First-principles data

We ran rev-vdW-DF2 on rhombohedral GaInRh<sub>3</sub>S<sub>2</sub> (#166) (remark: doubtful: the cell and its end members may not have kept one structure) and found that its enthalpy of mixing ΔH<sub>mix</sub> from the R-3m end members Rh<sub>3</sub>In<sub>2</sub>S<sub>2</sub> and Rh<sub>3</sub>Ga<sub>2</sub>S<sub>2</sub> is 4.145 meV atom⁻¹.